Simulation summary

DFT (r2SCAN) gives an O atom (of a hydroxyl; neighbours Zn at 1.98 Å (which has 4 O), Zn at 2.12 Å (5 O), In at 2.21 Å (6 O); H at 1.026 Å; 1.03 Å from the defect) at interstitial H (charge +1; as a hydroxyl; nearest metals Zn at 2.5 Å, Zn at 2.5 Å, In at 2.7 Å, In at 2.7 Å and In at 2.8 Å) in amorphous In-Zn oxide (In:Zn = 5:1) (remark: such values missed their lab check; a learned potential made the glass; the sign means little, as η is near 1) a ¹⁷O quadrupole coupling C_Q (eQV_zz/h) of 3.47 MHz and an electric field gradient asymmetry parameter of 0.80.